wurtzite AlN (P63mc, #186), B-B pair (B_Al–B_Al), charge +1, spin 1/2, about C1 symmetry, nucleus: Al with 4 N at 1.85 to 1.96 Å, 1.96 Å from the atom with the most spin; DD-PBE0 on HSE06 geometries (remark: the isotropic part lacks core polarization); a_iso(²⁷Al): -23.8 MHz; ²⁷Al dipolar hyperfine coupling b (A∥ = a_iso + 2b): 1.01 MHz